Calculated properties

compound; symmetry; system; method; result
Ag₂HgSnS₃Se; No. 8; -1% axial strain in the [010] direction; GGA-PBEsol; mean atomic volume 25 Å³ per atom
CrB3; R-3m; -; r²SCAN; "single-crystal elastic constant C44 232.8 GPa; Hill-averaged Poisson ratio 0.199; speed of sound (longitudinal, polycrystalline) 11.02 km/s; aggregate shear-wave velocity VS 6.752 km/s; θD from elastic constants 1114 K"
Sc2AlN3; I4/mmm; -; HSE; "length of lattice vector a 3.111 Å; cell length c 12.99 Å; crystal density 4.199 g/cm3; mean NN distance 2.085 Å; shortest N nearest-neighbour distance 2.063 Å; longest N bond length in the first coordination shell 2.325 Å"
ScInTe₃; No. 11; -; DD-r2SCANH; calculated lowest direct band-gap energy E_dir 1.447 eV